Computed values

## Li2Sr3Nb4O13 [I4/mmm]
r2SCAN+rVV10 results
theoretical E_g: 0.0 eV

## monoclinic AgGaSeTe [No. 9]
HSE06 results
theoretical E_g: 1.2 eV